Computed values

PBEsol run on tetragonal Li1 Na1 Rb2 Se2 [P4̄m2] finished: elastic constant C13 = 16.56 GPa, elastic constant C33 = 33.86 GPa, elastic constant C44 = 10.11 GPa, Poisson's ratio (Hill average) = 0.278, longitudinal speed of sound in a polycrystal = 3.307 km/s, transverse speed of sound in a polycrystal = 1.835 km/s
MACE-MPA-0 (machine-learned potential) run on orthorhombic In2 La1 Ni1 Si1 [Imm2] finished: volume = 22 Å³/atom
LDA run on cubic In2 Li1 Rh1 [Fm3̄m] finished: density of states within about 0.2 eV of the Fermi level = 0.377 states/eV per atom, mean Fermi velocity = 8.865 10⁵ m/s
MS1 run on PbCd3S4 [I-42m] finished: hole mass (harmonic mean over directions) = 1.099 m_e
MS-PBEl run on tetragonal Al6 Ir1 Rh1 Ti1 [P4mm] finished: volume = 18 Å³/atom
r²SCAN+D4 run on tetragonal Cl2 H1 Rb1 [I4/mcm] finished: formation energy = -1.5 eV/atom
HISS run on orthorhombic Hf2 Si6 W1 [C222] finished: density of states within about 0.2 eV of the Fermi level = 0.173 states/eV per atom
r²SCAN run on orthorhombic Ag2 Hg1 Se2 Si1 Te2 [Fmm2] finished: formation energy = -0.2 eV/atom
PBEsol run on rhombohedral Ba1 Mg2 O8 P2 [R3̄] finished: lowest optical phonon at the zone centre (negative if imaginary) = 84.66 cm⁻¹, mean electronic relative permittivity = 2.936, long-wavelength refractive index (mean over directions) = 1.714, birefringence (extraordinary less ordinary index) = -0.003
SevenNet-l3i5 (machine-learned potential) run on tetragonal K2 O4 Te1 [I4/mmm] finished: lowest optical phonon at the zone centre (negative if imaginary) = 124.4 cm⁻¹
r²SCAN run on monoclinic Al1 Ga1 O8 Sb2 [P2] finished: calculated smallest direct gap = 2.679 eV
AM05 run on Ta2Nb2CN [P3m1] finished: density of states within about 0.2 eV of the Fermi level = 0.376 states/eV per atom
r²SCAN run on monoclinic K2 O5 S2 [P2₁/m], -2.25% biaxial strain in the (001) plane, other dimensions held (remark: without LO-TO splitting) finished: highest zone-center phonon = 1189 cm-1
HSE06 run on monoclinic B2 Ba2 Ca1 S5 Se1 [Cm] finished: density = 3.507 g/cm³, mean distance to the nearest neighbour = 2.179 Å, lattice constant a = 11.65 Å, lattice constant b = 6.573 Å, lattice constant c = 8.085 Å, β of the conventional cell = 118.3 °
OFR2 run on B5P3BiSb [R3m] finished: calculated band gap = 0.0 eV
r²SCAN run on orthorhombic Ag1 Al1 Se1 Te1 [I2₁2₁2₁] finished: formation energy = -0.6 eV/atom
SCAN run on CdHg3Te4 [Pmm2] finished: formation energy = -0.2 eV/atom
r²SCAN run on ZnSiAs2 [I-42d], on the lattice of ZnSiP2 finished: mean distance to the nearest neighbour = 2.291 Å, mean distance from the As site to its 4 nearest neighbours = 2.307 Å
PBEsol run on rhombohedral Ca1 Ir3 Rh1 Y1 [R3m] finished: formation energy = -0.6 eV/atom
HSE06 run on tetragonal Ga1 La1 Zn1 [P4/nmm] finished: elastic constant C33 = 86.00 GPa, elastic constant C44 = 31.34 GPa, Poisson's ratio (Hill average) = 0.220, longitudinal speed of sound in a polycrystal = 3.935 km/s, transverse speed of sound in a polycrystal = 2.357 km/s, elastic Debye temperature = 268.8 K
r²SCAN+D3(BJ) run on Sn4TiS4Se6 [P3m1], +1.5% biaxial strain in the (0001) plane finished: lowest optical phonon at the zone centre (negative if imaginary) = 13.27 cm⁻¹
mBEEF run on CuPt-ordered GaAlAs₂ [R3m] finished: calculated band gap = 1.3 eV
PBEsol run on ZrCo2Sn [I4/mmm] finished: magnetic moment = 0.5 μB/atom [experimental value: ZrCo2Sn (Fm-3m): saturation moment per atom 0.378 μB (at 4.2 or 5 K)]
PBEsol run on tetragonal Nb1 Ru1 Ta1 [I4mm] finished: elastic constant C13 = 177.5 GPa, elastic constant C33 = 349.3 GPa, elastic constant C44 = 91.13 GPa, Poisson's ratio (Hill average) = 0.375
HSE06 run on hexagonal La1 Sc3 [P6̄m2] finished: volume = 28 Å³/atom
r²SCAN run on cubic Cu4 Nb1 Rh1 [F4̄3m], at 9 GPa finished: volume = 12 Å³/atom
SevenNet-0 (machine-learned potential) run on monoclinic Hf4 N4 Ti1 Zr1 [P2/m] finished: volume = 14 Å³/atom
r²SCAN run on SnGe4 [Imma] finished: lattice constant a = 4.141 Å, lattice constant b = 4.144 Å, lattice constant c = 29.35 Å, density = 5.396 g/cm³, mean distance to the nearest neighbour = 2.514 Å, shortest distance from Sn to its first shell of neighbours = 2.612 Å
MACE-MPA-0 (machine-learned potential) run on MgCdZn2 [Cmmm] finished: shear modulus (Hill average) = 10.34 GPa, Young's modulus (Hill average) = 28.78 GPa, Poisson's ratio (Hill average) = 0.391, longitudinal speed of sound in a polycrystal = 3.121 km/s, transverse speed of sound in a polycrystal = 1.319 km/s, elastic Debye temperature = 167.3 K
PBEsol run on MgCd4SeTe4 [Imm2] finished: volume = 33 Å³/atom
rVV10 run on Mg2Al2S2Se3 [P-3m1], -4.5% uniaxial strain along [1-100], other dimensions held finished: lowest optical phonon at the zone centre (negative if imaginary) = 36.16 cm⁻¹
rev-vdW-DF2 run on TaNbCSe2 [P3m1] finished: density of states within about 0.2 eV of the Fermi level = 0.196 states/eV per atom, shear modulus (Hill average) = 45.49 GPa, Young's modulus (Hill average) = 111.3 GPa, elastic constant C11 = 250.3 GPa, elastic constant C12 = 48.06 GPa, elastic constant C13 = 17.99 GPa